{"formula": "amorphous InGaZnO4 (cooled at 3 K/ps)", "case": "O atom (bonded to 1 In, 1 Ga and 1 Zn; 3.17 Å from the defect) at an O vacancy holding one H (charge -1; as H on metal; the missing O was bonded to 3 In; nearest metals In at 1.9 Å, In at 1.9 Å, In at 2.0 Å, Zn at 2.9 Å and Ga at 3.5 Å)", "xc": "HSE06 on r²SCAN geometries", "remark": "such values missed their lab check; a learned potential made the glass; metals trap two of the electrons, and in HSE06 such forms are almost never as stable as charge +1; includes a lasting rearrangement of the glass", "quadrupole coupling C_Q of ¹⁷O [MHz]": 4.24}